DFT results

formula & method & remark & log10 of the tunneling current at the breakdown voltage [A/cm²] \\
\hline
6-µm-thick 3C-BP drift layer with a doping concentration of 1 × 10¹⁶ cm⁻³ & VASP (PBE) & an upper limit & -20 \\
20-micron 2H-Si at a doping level of 4e15/cm³ & Quantum ESPRESSO (PBE) & an upper limit & -20 \\